Q: What does PBEsol give for the (10-10) surface of Ca3Pt2In3 in P-62m (12.7 Å film)?
A: The WF is 2.95 eV.

Task: estimate the mBEEF result for indium monoantimonide-I.
Answer: calculated gap between the highest occupied and lowest unoccupied levels 0.000 eV

Q: What does optB88-vdW give for the (100) facet of CaRhGa3 in No. 107 (12.6 Å thick film) (remark: doubtful: it includes the strain energy of another functional's geometry)?
A: The γ_surf is 1.03 J/m².

Q: What does HSE06 give for Ti3V3Pt2 in No. 155?
A: The mean density of states in a window of roughly ±0.4 eV centred on E_F is 0.488 states/eV per atom, the VRH shear modulus G is 112.4 GPa, the Hill-averaged Young's modulus is 286.5 GPa, the ω_max(Γ) of the simulation cell is 357.6 cm-1, the enthalpy of mixing ΔH_mix from the Pm-3n end members Ti3Pt and V3Pt is -39.51 meV per atom and the polycrystalline Poisson's ratio ν (Hill average) is 0.274.

Task: estimate the HSEsol result for the (110) facet of PdAsO4 in No. 109 (9.2 Å thick film) (remark: doubtful).
Answer: calculated bandgap 0.27 eV

Task: estimate the LDA result for NbIrCo in No. 194.
Answer: stiffness matrix element C33 566.3 GPa, stiffness matrix element C44 106.2 GPa, polycrystalline Poisson's ratio ν (Hill average) 0.316, longitudinal sound speed in the polycrystalline material 5.862 km s⁻¹, transverse acoustic velocity v_T in polycrystalline form 3.043 km s⁻¹ and Debye temperature (elastic) 426.9 K

Task: estimate the optPBE-vdW result for La6IrCo in No. 148 (remark: doubtful: it includes the strain energy of another functional's geometry).
Answer: ΔE_f -0.28 eV/atom

Task: estimate the rev-vdW-DF2 result for NbSn2ReSe8 in No. 8.
Answer: mean density of states in a window of roughly ±0.4 eV centred on E_F 0.501 states/eV per atom

Q: What does r2SCAN+SOC give for a Zr-on-La substitution in SrLaY2Co in No. 10 (1 in every 6 substituted)?
A: The mean density of states in a window of roughly ±0.4 eV centred on E_F is 1.081 states/eV per atom.

Q: What does r2SCAN give for the (010) facet of ScBi2AlO6 in No. 14 (11.2 Å thick film)?
A: The ionization potential (IP) is 5.65 eV.

Task: estimate the LDA result for a S-on-O substitution in ilmenite-type cadmium metastannate (1 in every 24 substituted) (remark: doubtful: it includes the strain energy of another functional's geometry).
Answer: energy of substitution 3.06 eV

Task: estimate the LDA result for the (100) facet of ordered PbS0.25Te0.75 in No. 12 (14.5 Å thick film).
Answer: ionization potential (IP) 5.29 eV

Task: estimate the LDA result for the (11-20) facet of Ca4Ag2InGa in No. 166 (10.4 Å thick film) (remark: doubtful: it includes the strain energy of another functional's geometry).
Answer: γ_surf 0.88 J/m²

Q: What does PBEsol give for an Al-on-In substitution in niobium indium carbide MAX phase (1 in every 8 substituted)?
A: The energy of substitution is -0.14 eV.

Q: What does r2SCAN+SOC give for the (110) facet of NbW4Mo in No. 38 (7.8 Å thick film)?
A: The calculated bandgap is 0.00 eV.

Task: estimate the HSE06 result for inverse perovskite Sc3InN.
Answer: mean density of states in a window of roughly ±0.4 eV centred on E_F 0.388 states/eV per atom